[r2SCAN ΔSCF on r2SCAN+rVV10 geometries] α-cristobalite SiO2(101) with 4.9 single silanols per nm², C atom (in C16H41HfN4; bonded to 3 H and C; 2.5 Å above the adsorbate-free surface's top heavy atom) of reacted Hf(NEt2)4 (turned into C16H41HfN4 (with H from the slab, on O)), coverage 0.61 per nm² (remark: its lab check passed, but had no case like this; other products may be lower): C 1s XPS binding energy referred to the vacuum level of the surface before adsorption and calibrated to a single measured peak = 290.60 eV